RbEuGeS$_{4}$ (P2$_{1}$, #4), 151Eu Mössbauer resonance / r2SCAN+rVV10 / isomer shift against EuF3 (Eu) -3.1 mm/s
EuCl2F (C2/c), 151Eu Mössbauer spectrum / DFT-r2SCAN / isomer shift against EuF3 (Eu) -0.4 mm/s
CaEu$_{2}$AsCl$_{3}$ (P4/mmm, #123), 151Eu Mössbauer resonance / r2SCAN+rVV10 / isomer shift against EuF3 (Eu) -11.6 mm/s / quadrupole coupling (Eu) -25.41 mm/s / field gradient Vzz (Eu) -20.2 ×10²¹ V/m² / field gradient's asymmetry (Eu) 0.16
Eu2YTaO6 (P21/c), 151Eu Mössbauer spectrum / DFT-r2SCAN / isomer shift against EuF3 (Eu) -12.2 mm/s / quadrupole coupling (Eu) -13.52 mm/s / field gradient Vzz (Eu) -10.8 ×10²¹ V/m² / field gradient's asymmetry (Eu) 0.19